DFT results

Crystal, Method, Average Bader atomic charge of Ru [e], Average Bader atomic charge of Rh [e]
random hcp Ru0.667Rh0.333 alloy, r2SCAN meta-GGA, 0.08, -0.16